Computed values

With r2SCAN, we obtain for Ba8Pb2Sn3Sb3O24 in Pm-3m (remark: the magnetic order is undecided) a magnetic moment per atom of 0.01 μB per atom.